Calculated properties

Compound	Case	Theory	Remark	Core-level O 1s binding energy (from the vacuum level of the adsorbate-free surface, calibrated to one measured line) [eV]	Core-level O 1s binding-energy shift (relative to the substrate's own line) [eV]
SiO2(101) (α-cristobalite, single SiOH: 4.9 nm⁻²)	O atom (in C4H10AlO4; bonded to O and Al) of the adsorbed product of the step O-AlMe(OiPr)* + O3 → O-Al(OiPr)(OOOMe)* (earlier: AlMe2(OiPr) monomer binds at O-H and loses Me as CH4), coverage 0.61 per nm²	PBEsol ΔSCF on r2SCAN+rVV10 geometries	its lab check passed, but had no case like this; the product may have lower forms; less sure, as electrons probably drifted into a level that the hole pulls down	538.52	0.58